Computed values

Within PBE0-D3(BJ)//ωB97X-D3(BJ), the gas-phase reaction Al(CH3CH(CH3)O)(CH3)2 + SiH3OH → Al(OSiH3)(CH3)2 + CH3CH(CH3)OH (second reactant: a molecular model of a lone silanol, in its smallest model; surface modeled: silica) (remark: not checked against measurements) is found to have a ΔrH(298 K) of -24.5 kJ/mol.